DFT results

We ran GGA-PBE on hexagonal SiO$_2$ in P6$_2$22 (+1.2% biaxial strain parallel to (0001)) and found that its static k value is 4.5. In the lab, unstrained SiO2 (amorphous, vitreous silica) shows a static permittivity of 3.8 (293 K).

When trigonal Ba$_2$SrO$_3$ in P-3m1 is calculated with GGA-PBE, the static k value is 42.3.

We ran GGA-PBE on Sc4In3N7 in C2/m (+2% uniaxial strain along [010], other dimensions held) and found that its static k value is 62.9.

We ran r²SCAN on hexagonal YAgO$_2$ in P6$_3$/mmc and found that its static k value is 9.9.

We ran GGA-PBEsol on cubic NbFeP in F-43m (remark: doubtful) and found that its static k value is 39.2.

We ran GGA-PBEsol on CaF2 in Fm-3m (-1% biaxial strain in the (001) plane) and found that its static k value is 7.5. Experiment gives unstrained CaF2 (Fm-3m) a static permittivity of 6.64 (303 K).

We ran GGA-PBEsol on trigonal LaLuO$_3$ in P3m1 and found that its static k value is 21.1. In the lab, LaLuO3 (perovskite, Pnma) shows a static permittivity of 22 (single crystal).

When trigonal InGa$_2$P$_3$ in P3m1 (+1.5% biaxial strain in (0001), no Poisson relaxation) is calculated with GGA-PBEsol (remark: doubtful), the static k value is 14.3.

When trigonal SnPt$_2$S$_6$ in P-31m (-2% biaxial strain parallel to (0001)) is calculated with PBE+D3(BJ) (remark: doubtful), the static k value is 13.5.

We ran PBEsol+D3(BJ) on anatase TiO$_2$ (+2% biaxial strain parallel to (001)) and found that its static k value is 78.6. Experimentally, unstrained TiO2 (anatase, I41/amd) has a static permittivity of 31 (average over directions).

When hexagonal La2O3 in P-3m1 is calculated with GGA-PBEsol, the static k value is 26.2. When it is measured, the static permittivity is 30 (hexagonal).

When wurtzite LiF in P63mc (+2% biaxial strain in the (0001) plane) is calculated with GGA-PBEsol, the static k value is 4.6. When unstrained LiF (cubic, Fm-3m) is measured, the static permittivity is 9.

We ran GGA-PBE on ScAlN2 in P3m1 (at 12 GPa) and found that its static k value is 11.2.

We ran GGA-PBEsol on GaAlP2 in R3m (-1.2% biaxial strain in the (0001) plane) and found that its static k value is 11.4.

We ran GGA-PBEsol on KLaTiO4 in P4/nmm and found that its static k value is 25.3.

When trigonal ordered Sc$_{0.25}$Ga$_{0.25}$Al$_{0.5}$N in P3m1 is calculated with GGA-PBEsol, the static k value is 10.7.